First-principles data

LDA gives zinc on the platinum site in platinum silicide PtSi₂ (Fm3̄m, no. 225) (1 out of 16) (remark: doubtful: it includes the strain energy of another functional's geometry) a substitution energy E_sub of 3.42 eV. SevenNet-0 (machine-learned potential) gives iridium on the platinum site (site 2 of 2) in D022 Pt₃V (1 out of 24) a substitution energy E_sub of 0.12 eV.